* RbSbB2O6 (space group Pmn21, orthorhombic): DFT (r2SCAN) energy above hull 25 meV/atom, cohesive energy 5.46 eV/atom, density 4.04 g/cm³, formation energy with spin-orbit coupling -2.179 eV/atom
* PrPdHg (space group P-62m, hexagonal): DFT (r2SCAN) elastic constant (C11) 125 GPa, elastic constant (C12) 72.4 GPa, elastic constant (C13) 72.1 GPa, elastic constant (C33) 105 GPa, elastic constant (C44) 33.4 GPa
* YAg3Al (space group P21/m, monoclinic): DFT (r2SCAN) width of hyperbolic range 0.00 eV, mean interband ε2 from 800 to 2500 nm 49
* RbAcVS4 (space group P21/m, monoclinic): r2SCAN+rVV10 electron mass (at 6° from [101]) 12 m_e, electron mass (at 10° from [10−1]) 18 m_e, electron mass (along b) 30 m_e
* RaCrF6 (space group C2/m): r2SCAN+U electrons per atom (filled shells, Cr 3d) 3.6, band centre from the valence band top (filled shells, Cr 3d) -3.32 eV, electrons per atom (filled shells, F 2p) 5.6, band centre from the valence band top (filled shells, F 2p) -2.99 eV
* La2NiAu3Ga4 (space group P-4m2, tetragonal): DFT (r2SCAN) nearest neighbours (Au–Ga) 2.52 Å, nearest neighbours (Ni–Ga) 2.52 Å, nearest neighbours (La–Au) 3.34 Å
* CaMg9Zn2 (space group I41/amd, tetragonal): DFT (r2SCAN) mean Bader basin volume (Ca) 18.4 Å³, mean Bader basin volume (Mg) 13.9 Å³, mean Bader basin volume (Zn) 55.9 Å³
* Ca3Ni6Sb4As2 (space group Immm): DFT (r2SCAN) mean Bader basin volume (Ca) 14.1 Å³, mean Bader basin volume (Ni) 14.9 Å³, mean Bader basin volume (Sb) 27.4 Å³, mean Bader basin volume (As) 20.8 Å³
* Ba3CrNp2O9 (space group Cm, monoclinic): r2SCAN+U volume 15.3 Å³/atom
* Tl2H2Te (space group R-3m): r2SCAN+rVV10 energy above hull 50 meV/atom, cohesive energy 2.53 eV/atom, density 7.43 g/cm³, formation energy with spin-orbit coupling -0.117 eV/atom
* Y3Au2Zn4 (space group C2/m): DFT (r2SCAN) (remark: metallic, and in good metals electrons carry most of the heat) bulk over shear modulus 2.37, longitudinal sound speed 3.95 km/s, transverse sound speed 2.05 km/s, mean sound speed 2.30 km/s, Debye temperature 250 K, minimum lattice thermal conductivity 0.60 W/(m K)
* CaPd4ZnGa2 (space group R-3m, rhombohedral): DFT (r2SCAN) mean Bader basin volume (Ca) 13.6 Å³, mean Bader basin volume (Pd) 20.1 Å³, mean Bader basin volume (Zn) 10.8 Å³, mean Bader basin volume (Ga) 14.9 Å³